r2SCAN run on RbK5As2 (P3m1), (11-20) surface, 8.7 Å film finished: surface energy σ = 0.27 J/m^2
r2SCAN+D3(BJ) run on orthorhombic ordered Ga0.2Al0.8P0.8As0.2 (Imm2, #44), (100)-oriented surface, 5.8 Å thin film (remark: doubtful: it includes the strain energy of another functional's geometry) finished: surface energy σ = 1.18 J/m^2